Calculated properties

crystal	case	functional	remark	integrated IR absorption intensity per cell, polarised along the surface normal [km/mol]
otherwise H-saturated Si(110) surface	band of the Si-H stretch of SiH bonded to three Si (2 modes per cell) at the reacting site before the step Cl* + H* → HCl(g) (at two bonded surface atoms (Si-Cl and Ge-H)), cell area 1.3 nm²	r2SCAN+rVV10	not checked against measurements; this method's intensities are noisy on Si and Ge, and weak ones by twofold or more	15
α-cristobalite SiO2(101) with 4.9 single silanols per nm²	band of the bend of OH bonded to Si (mixed with the motion of the slab's own bonds; the lower in wavenumber of 2 such; one mode per cell) at the reacting site after the step O-H* + SiH2I2 → O-SiH2I* + HI, 1.6 nm² cell	DFT-PBEsol	not checked against measurements; the product may have lower forms; less sure, as it couples to atoms that were held	3.1